First-principles data

[PBEsol] ZrSiC2 [P3m1], P3m1 order with 25% unlike pairs: mass per unit volume = 4.520 g/cm3, mean NN distance = 1.980 Å
[PBE] ThCr2Si2-type BaCo2As2 [I4/mmm], spins alternating (100) planes: mass per unit volume = 6.852 g/cm3, mean NN distance = 2.540 Å
[PBEsol] pyrite-type CoSe2: mass per unit volume = 7.652 g/cm3, mean NN distance = 2.369 Å, lattice constant a = 5.731 Å, mean Se-site bond distance (CN = 3) = 2.369 Å [observed: density 7.12 g/cm³ (trogtalite, calculated from X-ray cell), a = 5.86 Å (cP12)]
[r²SCAN] monoclinic ZrGeSi2O8 [C2]: mass per unit volume = 2.956 g/cm3, mean NN distance = 1.659 Å, lattice constant a = 7.337 Å, b lattice parameter = 7.295 Å, c lattice constant = 7.306 Å, conventional-cell β = 91.03 degrees